Computed values

Ba3Lu2S6 [I4/mmm] by r²SCAN → heat of formation -2.38 eV/atom
cubic BaPdO₃ [#221] by WC → heat of formation -1.59 eV/atom
trigonal SrLaAg₂Sb₂ [#164] by HSE06 (remark: doubtful: it includes the strain energy of another functional's geometry) → heat of formation -0.87 eV/atom
tetragonal Y₆Pd₂Li₃Ag [#107] by MACE-MPA-0 (machine-learned potential) → heat of formation -0.31 eV/atom
tetragonal BaZnBiF [#129] by PET-MAD-S 1.6 (machine-learned potential) → heat of formation -1.93 eV/atom
rhombohedral AuCNS [#160] by PET-OMAD-S (machine-learned potential) → heat of formation 0.46 eV/atom
tetragonal AgLaSn [#129] by optB86b-vdW → heat of formation -0.64 eV/atom
hexagonal VRu₃ [#194] by MS-B86bl (remark: doubtful: it includes the strain energy of another functional's geometry) → heat of formation -0.12 eV/atom
SbSe2S3F [P1] by rVV10 → heat of formation -0.46 eV/atom
orthorhombic In₂Ga₂As₃Sb [#38] by HSE06 → heat of formation -0.32 eV/atom
BaYZn3Ag [Cc] by PET-OMat-S (machine-learned potential) → heat of formation -0.25 eV/atom
tetragonal Ta₃VRh₄ [#139] by PET-OMat-S (machine-learned potential) → heat of formation -0.43 eV/atom
tetragonal K₂Mg₂AsSb [#99] by PBEsol → heat of formation -0.62 eV/atom
trigonal Mg₂SeI₂ [#164] by PET-OMAD-S+D3(BJ) (machine-learned potential) → heat of formation -1.36 eV/atom
cubic Nb₆PdAu [#200] by SCAN (remark: doubtful: it includes the strain energy of another functional's geometry) → heat of formation -0.22 eV/atom
monoclinic Rb₂V₂Br₃Cl₃ [#6] by PBEsol (remark: not the ground state) → heat of formation -1.43 eV/atom
Rb2PdSe2 [Immm] by PBEsol (remark: doubtful: two programs disagree under PBEsol) → heat of formation -0.88 eV/atom
BaMgAu2V2O8 [P-3] by SCAN+rVV10 → heat of formation -2.23 eV/atom
monoclinic Sr₃In₂As₄ [#12] by r2SCAN+D3(BJ) → heat of formation -1.02 eV/atom
AgNi2Sn [P4/mmm] by AM05 → heat of formation 0.00 eV/atom
orthorhombic Rb₂PdF₃Br [#38] by r²SCAN → heat of formation -2.15 eV/atom
gamma-Ge₃N₄ [#227] by r2SCAN+D3(BJ) → heat of formation -0.13 eV/atom [observed: Ge3N4 (phase not stated): formation enthalpy -65.3 kJ/mol (298 K)]
hexagonal AgBaAs [#187] by r²SCAN (remark: doubtful: it includes the strain energy of another functional's geometry) → heat of formation -0.90 eV/atom
trigonal TiMo₂SiC₄ [#156] by optB86b-vdW → heat of formation 0.10 eV/atom